When Si adatom on MoSi₂(103) (C11b, Mo/Si-terminated) (unreconstructed) is calculated with r²SCAN (remark: not checked against measurements; may include the magnetism of the slab's underside; this ideal face wouldn't be stable in equilibrium), the Vineyard attempt frequency (along [010]) is 1.2 THz and the magnitude of the saddle's imaginary frequency (along [010]) is 1.5 THz.